First-principles data

Within r²SCAN+rVV10, SnCdP2 chalcopyrite is found to have a rigidity modulus of 31 GPa and a Young's modulus E of 81 GPa.
Ca2NBr (R-3m) was studied in the RPA on formation and cohesion (on r²SCAN's orbitals), where its cohesive energy in the random-phase approximation equals 3.83 eV atom⁻¹ and its formation energy in the random phase approximation equals -1.57 eV atom⁻¹.
Within r²SCAN+U, ordered Mg0.5Cd0.5Fe2O4 (R3m) is found to have an E_f of -1.81 eV atom⁻¹.
Nb2Zr2C3 (R-3m) was studied in r²SCAN, where its rigidity modulus equals 142 GPa and its Young's modulus E equals 352 GPa.